Crystal	Space group	System	Method	Remark	Principal ⁶⁹Ga hyperfine value (smallest in size) [MHz]	Principal ⁶⁹Ga hyperfine value (middle in size) [MHz]	Principal ⁶⁹Ga hyperfine value (largest in size) [MHz]
β-Ga2O3	C2/m	interstitial C, charge +1, spin 1/2, about C1 symmetry, nucleus: Ga with 3 O at 1.82 to 1.86 Å and 1 C at 1.89 Å, 1.89 Å from the atom with the most spin	HSE06	this charge is never the stable one; the isotropic part lacks core polarization	-80.0	-112	-122
wurtzite GaN	P63mc	Ca on Ga's site next to Mg on Ga's site, charge 0, spin 1, about C1 symmetry, nucleus: Ga with 4 N at 1.92 to 1.96 Å, 4.02 Å from the atom with the most spin	HSE06	the isotropic part lacks core polarization	-48.5	-50.6	-51.5
4H-SiC	-	pair made of a substitutional Ga impurity at the Si site and an O interstitial defect ($\mathrm{Ga_{Si}}$–$\mathrm{O_{i}}$), 4H polytype, charge 0, spin 1/2, on the quasi-cubic site of Si, about Cs symmetry, nucleus: Ga with 3 C at 1.94 to 1.96 Å and 1 O at 2.01 Å, part of the defect, 2.45 Å from the atom with the most spin	HSE06	rough, as it's sensitive to the k-mesh; the isotropic part lacks core polarization	-23.9	-34.8	-38.4
GaAs	-	pair made of a substitutional Be impurity at the Ga site and a missing As atom ($\mathrm{Be_{Ga}}$–$\mathrm{V_{As}}$), charge -1, spin 1/2, about Cs symmetry, nucleus: Ga with 4 As at 2.45 to 2.46 Å, 4.14 Å from the atom with the most spin	HSE06	this charge is never the stable one; the isotropic part lacks core polarization	117	119	135
monoclinic ZrO2	P21/c	Cl on O's site next to Ga on Zr's site, charge +1, spin 1/2, on the O site with 3 Zr at a mean 2.09 Å, about C1 symmetry, nucleus: Ga with 4 O at 1.89 to 2.07 Å and 1 Cl at 2.34 Å, part of the defect, 2.57 Å from the atom with the most spin	HSE06	this charge is never the stable one; the isotropic part lacks core polarization	-26.8	-28.8	-29.0
GaP	-	pair made of a substitutional Zn impurity at the Ga site and a H interstitial defect ($\mathrm{Zn_{Ga}}$–$\mathrm{H_{i}}$), charge -1, spin 1/2, about Cs symmetry, nucleus: Ga with 4 P at 2.34 to 2.37 Å and 1 H at 2.54 Å, 3.85 Å from the atom with the most spin, mean of 2 alike	HSE06	this charge is never the stable one; the isotropic part lacks core polarization	191	191	203